Calculated properties

According to r2SCAN, PdPtTe$_4$ (P$\bar{3}$m1, trigonal) has a volume per atom of 25.5 Å3/atom.
According to LDA, Al$_3$NiLa (I4mm, tetragonal) has a density of electronic states g(E) within roughly 0.2 eV on either side of the Fermi level of 0.587 states/eV per atom.
According to HSE06, Cu$_4$FeS$_4$ (I$\bar{4}$2m, tetragonal) (+3% axial strain in the [001] direction) has a net magnetic moment μ of 0.44 μB/atom.
At the HSE06+D3(BJ) level, GaSeF (C2/m, monoclinic) shows a lowest optical phonon frequency at Γ (imaginary shown as negative) of 53.85 cm-1.
According to PBEsol, Pt$_2$Hf$_2$Ca (I4/mmm, tetragonal) has a density of electronic states g(E) within roughly 0.2 eV on either side of the Fermi level of 0.532 states/eV per atom, a G$_H$ of 40.66 GPa, a VRH Young's modulus of 109.7 GPa, a second-order elastic constant C$_{11}$ of 189.9 GPa, a second-order elastic constant C$_{12}$ of 81.09 GPa and a second-order elastic constant C$_{13}$ of 96.59 GPa.
According to HSE06, ZrMg$_2$N$_2$ (P$\bar{3}$m1, trigonal) (-1% axial strain in the [0001] direction) has a volume per atom of 13.5 Å3/atom.
At the HSE06 level, GaAgPtPd (I4/mmm, tetragonal) shows a B$_0$ of 147 GPa.
According to PBEsol, B$_4$N$_2$PAs (P3m1, trigonal) (sheared by +2.25% between the [11$\bar{2}$0] and [0001] axes) has a lowest optical phonon frequency at Γ (imaginary shown as negative) of 125.9 cm-1.
At the TM level, Cd$_3$STe$_2$ (Cm, monoclinic) shows a computed electronic band gap of 0.35 eV.
When Na3Sb (P63/mmc) is measured, the band gap is 1.1 eV (α). According to HSE06, hexagonal Na$_3$Sb has a computed electronic band gap of 1.04 eV.
At the PBEsol level, LiO (P42/mnm) (-1.6% uniaxial strain along [100]) shows a lowest optical phonon frequency at Γ (imaginary shown as negative) of 116.6 cm-1.
At the PBEsol level, LiLa2AuO2Se2 (P-4m2) shows a directionally averaged hole effective mass (harmonic mean) of 0.454 m_e, a G$_H$ of 34.12 GPa, a VRH Young's modulus of 88.88 GPa, a second-order elastic constant C$_{11}$ of 147.1 GPa and a second-order elastic constant C$_{12}$ of 51.05 GPa.
According to r²SCAN+D3(BJ), InGaO3 (Cmc21) (-1.5% uniaxial strain along [100]) has a lowest optical phonon frequency at Γ (imaginary shown as negative) of 69.95 cm-1.
According to PBEsol, In$_2$Ta (P4/mmm, tetragonal) has a volume per atom of 21.0 Å3/atom.
At the LDA level, Hf4RhIn (P4/mmm) (-2.4% biaxial strain in the (001) plane) shows a density of electronic states g(E) within roughly 0.2 eV on either side of the Fermi level of 0.786 states/eV per atom.
At the N12 level, Cd$_2$MgSTe$_2$ (P3m1, trigonal) (remark: doubtful) shows a static dielectric constant of 10.5.
At the SevenNet-0 (machine-learned potential) level, Pd$_2$Ta$_3$ (I4/mmm, tetragonal) (under biaxial strain of +1% in the (001) plane) shows an E$_{strained}$ − E$_{unstrained}$ of 1.284 meV per atom and a mean in-plane stress σ$_∥$ (positive = tensile) of 1.208 GPa.
At the HSE06 level, TaTiVO$_6$ (P4$_2$nm, tetragonal) (remark: doubtful) shows an electron band mass of 2.32 m_e.
According to LDA, LiScPtSn (F-43m) has a volume per atom of 16.3 Å3/atom.
At the HSE06 level, Cu2GeS3 (Imm2) (-1.5% uniaxial strain along [010]) shows a lowest optical phonon frequency at Γ (imaginary shown as negative) of 68.67 cm-1.
At the rSCAN level, PdTa$_6$Sb (Pm$\bar{3}$, cubic) shows a volume per atom of 17.9 Å3/atom.
At the mBJ level, Ag2 S1 Se1 Sn1 Te1 (Cc) shows a directionally averaged hole effective mass (harmonic mean) of 0.348 m_e.
At the PET-MAD-S 1.6 (machine-learned potential) level, CsKH2I4 (I422) shows a formation energy of -0.99 eV/atom.
According to MACE-MPA-0 (machine-learned potential), SnPb$_4$Te$_5$ (R$\bar{3}$m, rhombohedral) (under biaxial strain of -2% in the (0001) plane) (remark: without LO-TO splitting) has a highest Γ-point phonon frequency of 142 cm-1.
At the HSE06 level, CdAg$_2$SiSe$_4$ (I$\bar{4}$2m, tetragonal) (+1% axial strain in the [001] direction) shows a computed electronic band gap of 1.34 eV.
According to PBEsol, BaAu2GaGe (I-4m2) has a volume per atom of 22.4 Å3/atom.
At the GFN1-xTB (tight binding) level, MgBe$_3$SeTe$_3$ (R3m, rhombohedral) (uniaxial strain ∥ [0001]: -2.4%, transverse dimensions constant) shows an E$_{strained}$ − E$_{unstrained}$ of 7.376 meV per atom and a uniaxial stress (tension positive) of -4.631 GPa.
According to PBEsol, TiNbRu3Ag (Amm2) has a density of electronic states g(E) within roughly 0.2 eV on either side of the Fermi level of 0.607 states/eV per atom, a G$_H$ of 78.84 GPa, a VRH Young's modulus of 212.7 GPa, a ν$_{VRH}$ of 0.349, a longitudinal acoustic velocity (polycrystalline average) of 5.728 km/s and an isotropic aggregate V$_S$ of 2.760 km/s.
According to r²SCAN-L, MgSrBr$_2$ (R$\bar{3}$m, rhombohedral) has a formation energy of -1.44 eV/atom.
At the HSE06 level, Sc$_3$Na$_2$KSe$_6$ (Cm, monoclinic) (remark: doubtful: it includes the strain energy of another functional's geometry) shows a KScSe$_2$–NaScSe$_2$ mixing energy (R3m endmembers as reference) of 12.18 meV per atom.
At the HSE06 level, Ga$_2$CuAsS$_2$ (I$\bar{4}$m2, tetragonal) shows a lowest optical phonon frequency at Γ (imaginary shown as negative) of 74.30 cm-1.
According to r2SCAN, NiPt2Pd (P4/mmm) has a net magnetic moment μ of 0.50 μB/atom.